crystal  case  functional  remark  A_iso(⁴⁷Ti) [MHz]  ⁴⁷Ti anisotropic hyperfine coupling b (A∥ = a + 2b) [MHz]
rutile (titanium(IV) oxide)  substitutional Co impurity at the Ti site, charge -1, spin 2, about D2h symmetry, nucleus: Ti with 6 O at 1.90 to 1.99 Å, 2.93 Å from the atom with the most spin, mean of 2 alike  PBEsol on HSE06 geometries  hardly checked against measurements for such a metal; the ground state is unsure  0.49  -0.15